DFT results

vacuum-separated HfO2 (110) slab containing 8 cation layers and constructed from the monoclinic structure (space group P21/c), surface peroxide formed by adding 1 O to each face of the 38 Å² cell | r2SCAN+rVV10 (remark: not checked against measurements) | average Bader charge per cation in cation layer 1 from each surface, both sides averaged 2.60 e | average Bader charge per cation in cation layer 2 from each surface, both sides averaged 2.65 e | average Bader charge per cation in cation layer 3 from each surface, both sides averaged 2.65 e | average Bader charge per cation in cation layer 4 from each surface, both sides averaged 2.65 e